Computed values

r²SCAN+rVV10+SOC run on Be2MgCdSe4 (I-4) finished: heat of formation = -1.0 eV per atom
DFT (PBEsol) run on Hg2Cd2SeTe3 (#38) finished: heat of formation = -0.3 eV per atom
DFT (r2SCAN) run on TaPt8 (#139) finished: heat of formation = -0.4 eV per atom
TM run on Fr2ZnF5 (#123) finished: heat of formation = -2.4 eV per atom